trigonal Zn₂MgO₃ (space group P3m1) (under biaxial strain of +3% in the (101̄0) plane, other dimensions fixed) was studied in PBEsol, where its ΔE vs. the undeformed cell equals 18.08 meV/atom and its average in-plane stress (tensile positive) equals 7.971 GPa.

Within PET-OMat-S (machine-learned potential), trigonal ordered Cs₀.₅K₀.₅Br (space group P3̄m1) (ε_biax = +1.5% in the (0001) plane) is found to have a ΔE vs. the undeformed cell of 1.248 meV/atom and an average in-plane stress (tensile positive) of 0.297 GPa.

rhombohedral Ga₃CaSr₂Si₃H₃ (space group R3) was studied in r2SCAN (remark: without LO-TO splitting), where its maximum zone-center phonon frequency (no LO-TO splitting) equals 1175 cm^-1.

Within RPBE, wurtzite BeTe (space group P63mc) (remark: doubtful: it includes the strain energy of another functional's geometry) is found to have an energy relative to zinc blende of 7.86 meV/atom.

Within PBEsol, Y3InC (space group Pm-3m) (-2.4% biaxial strain in the (110) plane) (remark: without LO-TO splitting) is found to have a maximum zone-center phonon frequency (no LO-TO splitting) of 378 cm^-1.

orthorhombic Cd₄PbSe₅ (space group Imm2) (ε_biax = +0.75% in the (010) plane) was studied in HSE06@PBE, where its calculated E_g^dir equals 1.908 eV.

Ti2SeS (space group Imm2) (+1.5% biaxial strain in the (100) plane, other dimensions held) was studied in LDA (remark: doubtful), where its electronic DOS in a window of about ±0.2 eV centered on the Fermi energy equals 0.196 states/eV per atom.

TiSiO4 (space group Cmmm) (+0.8% uniaxial strain along [100]) was studied in MACE-MPA-0 (machine-learned potential), where its mean atomic volume equals 9.3 Å³ per atom.

Within PBEsol, Al4HfNbC5 (space group R3m) (on the lattice of Al4HfZrC5) is found to have an electronic DOS in a window of about ±0.4 eV centered on the Fermi energy of 0.207 states/eV per atom.

tetragonal ordered Ba₀.₅Ca₀.₅TiO₃ (space group P4/mmm) was studied in LDA (remark: doubtful: it includes the strain energy of another functional's geometry), where its heat of formation equals -3.46 eV per atom.

LaBiAl2O6 (space group P42/mcm) was studied in MACE-MPA-0 (machine-learned potential), where its maximum phonon frequency at Γ (simulation cell) equals 698.4 cm^-1 and its energy difference ΔE with respect to the I4̄2m ordered configuration equals 1.277 meV/atom.

Within HSE06, KScZr2O6 (space group Amm2) is found to have a calculated energy band gap of 5.06 eV.

orthorhombic CoMg₃F₈ (space group Cmmm) was studied in MACE-MPA-0 (machine-learned potential), where its bulk modulus B equals 90 GPa.

hexagonal ZnNi₂La (space group P6₃/mmc) (under biaxial strain of +3% in the (101̄0) plane, other dimensions fixed) was studied in MACE-MPA-0 (machine-learned potential), where its ΔE vs. the undeformed cell equals 15.94 meV/atom and its average in-plane stress (tensile positive) equals 4.707 GPa.

Within PBE, trigonal ordered Cd₀.₂₅Zn₀.₇₅Te (space group P3m1) ([0001] axis strained uniaxially by +1%) is found to have a ΔE vs. the undeformed cell of 0.649 meV/atom and a uniaxial stress σ (positive in tension) of 0.722 GPa.

MnFePt (space group Fmm2) (-3% uniaxial strain along [001]) was studied in PBE (remark: doubtful), where its ΔE vs. the undeformed cell equals 5.526 meV/atom.

In the lab, AlSb (F-43m) shows an electronic permittivity of 9.88 (cubic) and a refractive index of 3.2 (cubic, at 5000 nm). Within PBE+D3(BJ), AlSb is found to have a ⟨ε_∞⟩ of 11.65, a direction-averaged n(0) of 3.413 and a Δn (n_e − n_o) of 0.000.

hexagonal CdTe (ε_biax = -1% in the (0001) plane) was studied in Stillinger-Weber (force field), where its ΔE vs. the undeformed cell equals 1.753 meV/atom and its average in-plane stress (tensile positive) equals -0.835 GPa.

monoclinic ordered Ge₀.₂₅Si₀.₇₅ (space group Cm) ([001] axis strained uniaxially by +1%) was studied in PBE, where its reciprocal of the direction-averaged inverse hole effective mass equals 0.258 m0, its ΔE vs. the undeformed cell equals 0.857 meV/atom and its uniaxial stress σ (positive in tension) equals 1.177 GPa.

tetragonal Ga₂BiLaO₆ (space group P4/mmm) (12 GPa) was studied in mBJ (remark: doubtful), where its electron band mass equals 0.73 m0.

Within PET-OMAD-S (machine-learned potential), rhombohedral SnSiGeC (space group R3m) is found to have a heat of formation of 0.34 eV per atom.

Within PBE+U, Ca3CdCrO6 (space group R-3c) is found to have a heat of formation of -2.62 eV per atom.

In the lab, unstrained ZnSe (F-43m) shows a band gap of 2.7 eV (bulk). ZnSe (ε_biax = -0.5% in the (001) plane) was studied in PBEsol0, where its calculated energy band gap equals 2.52 eV.

Within PBE+D3(BJ), HgSCl (space group P21/m) is found to have a mean atomic volume of 25.1 Å³ per atom.